According to HSE06, Zn_W defect in a free-standing 2H-WSe$_{2}$ monolayer (remark: such sites, shapes and spins missed their lab check) has a nearest-neighbor Zn–Se distance in charge state -1 of 2.60 Å, a Bader partial charge on the Zn atom, cell charge -1 of 0.89 e, a nearest-neighbor Zn–Se distance in charge state -2 of 2.58 Å and a Bader partial charge on the Zn atom, cell charge -2 of 0.91 e.